hexagonal indium nitride (11-20)/tetragonal tin monoxide (001) junction; r2SCAN+rVV10; work of separation 0.63 J/m²; shortest distance across 2.20 Å; interface dipole 0.47 eV
monoclinic Pd5B2(11-1)/tetragonal pentavanadium trisilicide (101) junction; r2SCAN+rVV10; work of separation 3.85 J/m²; shortest distance across 2.13 Å; contact potential 0.99 eV